According to PBEsol at r2SCAN's lattice, the complex formed by a substitutional bismuth atom and interstitial nitrogen in diamond cubic Si (charge +2, Cs symmetry, local vibrational mode: the highest of 3) has a harmonic wavenumber (64-site cell, one k-point) of 886 cm-1. According to HSE06 at r2SCAN's lattice, the complex formed by carbon substituting for aluminum and carbon substituting for aluminum in alpha-Al2O3 (charge -4, C1 symmetry, local vibrational mode: the highest of 5, shared by the defect's C and C) (remark: its lab check passed, but had no case like this) has a harmonic wavenumber of 1892 cm-1. At the r2SCAN+rVV10 level, a gain peak (mostly the O-H stretch of weakly hydrogen-bonded OH bonded to Si; the lower in wavenumber of 2 such) in the infrared difference spectrum (after less before, reacting groups only, field normal to the surface, 20 cm-1 line width) of the step Hf-O-H* + ZrCl4 → Hf-O-ZrCl3* + HCl (earlier: HfCl4 binds at O-H and loses Cl as HCl, then H2O replaces the grafted group's Cl with OH, releasing HCl (three times)) on hydroxylated (101) face of α-cristobalite SiO2 with 4.9 OH nm⁻² present as single silanols (lateral cell size 1.6 nm²) (remark: such values missed their lab check in r2SCAN+rVV10; the product may have lower forms) shows a harmonic wavenumber of 3634 cm-1. At the r2SCAN+rVV10 level, a gain peak (mostly the antisymmetric N-H stretch of weakly hydrogen-bonded NH2 bonded to Si) in the infrared difference spectrum (after less before, reacting groups only, field normal to the surface, 20 cm-1 line width) of the step Mo(CO)6 → Mo(CO)5* + CO on β-Si3N4(0001) with NH2 and NH coverages of 6.0 and 6.0 nm⁻² (lateral cell size 1.5 nm²) (remark: such values missed their lab check in r2SCAN+rVV10; the product may have lower forms) shows a harmonic wavenumber of 3637 cm-1. According to rev-vdW-DF2, the band of the bend of OH bonded to two Hf (the lower in wavenumber of 2 such; 2 modes per cell) at the reacting site before the step OH* + EtSH → SEt* + H2O on HfO2(-111) (monoclinic, hydroxylated, terminal OH 2.3/nm², bridging OH 2.3/nm²) (lateral cell size 1.3 nm²) (remark: such values missed their lab check in r2SCAN+rVV10) has a harmonic wavenumber (intensity-weighted mean) of 939 cm-1.